Simulation summary

We ran DFT (r2SCAN) on an O atom (bonded to 2 In and 1 Zn; 1.83 Å from the defect) at an O vacancy holding one H (charge +1; as H on metal; the missing O was bonded to 3 In and 1 Zn; nearest metals In at 1.8 Å, In at 2.5 Å, In at 2.8 Å, In at 2.9 Å and Zn at 3.0 Å) in a-InGaZnO₄ (low density, 5.53 g/cc) (remark: not checked against measurements; a learned potential made the glass; without the cell's charged background, about 0.2 eV higher per unit of positive charge; with the core hole its sign may differ) and found that its initial-state contribution to the O 1s binding energy shift from the average over O atoms in the defect-free film is -0.29 eV and its initial-state contribution to the O 1s binding energy shift, referenced to the same atom with no defect present is -0.07 eV.